NbTa₂LiO₈ in Cm / DFT-HSE06 (remark: doubtful: it includes the strain energy of another functional's geometry) / energy of mixing from LiNb3O8 and LiTa3O8 in the Cm structure: 9.299 meV/atom